Calculated properties

Calculations on As on Ge's site next to interstitial F in diamond-cubic Ge in Fd-3m (at the measured lattice, charge 0) with r²SCAN (remark: such values missed their lab check; one k-point can split like atoms by about 0.3 eV) yield a mean initial-state Ge 2p binding energy shift of 3 atoms at 6.2 Å from the defect centre, relative to the pristine crystal of -0.16 eV.
Calculations on a B interstitial defect (Bᵢ) in zincblende SiGe (-1 charge state in the ordered alloy) with r²SCAN (remark: such values missed their lab check; one k-point can split like atoms by about 0.3 eV) yield an initial-state chemical shift of the germanium 2p binding energy for one atom 1.0 Å from the centre of the defect, referenced to the perfect lattice of -0.53 eV, a mean initial-state Ge 2p binding energy shift of 2 atoms at 3.4 Å from the defect centre, relative to the pristine crystal of -0.21 eV, a mean initial-state Ge 2p binding energy shift of 2 atoms at 3.7 Å from the defect centre, relative to the pristine crystal of -0.11 eV, an initial-state chemical shift of the germanium 2p binding energy for one atom 3.9 Å from the centre of the defect, referenced to the perfect lattice of -0.17 eV, an initial-state Ge 2p core-level binding-energy shift relative to the perfect crystal (single atom 4.2 Å from the defect center, lower value of the 2 inequivalent sites at that distance) of -0.55 eV and an initial-state Ge 2p core-level shift (CLS, binding-energy scale) from pristine bulk for one atom in the shell 4.2 Å from the defect center, higher in value of the shell's 2 site classes of -0.36 eV.